Crystal; Space group; System; Functional; Remark; Result
cristobalite-like germanium diselenide; I-42d; Au_i; DD-RSH-CAM; "a lower state may be missing; a further charge may be stable; this method missed its lab check"; "highest stable charge q 1 e; lower end of the stable charge-state range 0.00 e"
ferroelectric lithium niobate; R3c; K_Nb; r2SCAN with HSE06 band edges; -; "highest stable charge q 4 e; lower end of the stable charge-state range -4 e"
zinc blende boron phosphide; F-43m; Au_B; r2SCAN with HSE06 band edges; a charge may not be stable; highest stable charge q 2 e
cubic ordered Mg0.75Cd0.25Te; P-43m; W_Mg, alloy with ordered site occupancies; hybrid DFT (HSE06); -; "highest stable charge q 2 e; lower end of the stable charge-state range -1 e"
Ga3AlP4; P-43m; interstitial Fe, an ordered alloy; hybrid DFT (HSE06); "a lower state may be missing; this method missed its lab check"; "highest stable charge q 2 e; lower end of the stable charge-state range 0.00 e"
hafnon (hafnium silicate); -; Au_i; r2SCAN with HSE06 band edges; "a further charge may be stable; a lower state may be missing; the carriers may be the host's own"; "highest stable charge q 3 e; lower end of the stable charge-state range -1 e"
adsorbed F atom on free-standing monolayer 2H-WS2 under 2% biaxial compressive strain; -; -; hybrid DFT (HSE06); -; "highest accessible stable charge state q 1 e; lowest accessible stable charge state q -1 e"
rutile magnesium fluoride; P42/mnm; Pt_i; r2SCAN with HSE06 band edges; "a further charge may be stable; a lower state may be missing; the carriers may be the host's own; a charge may not be stable"; highest stable charge q 4 e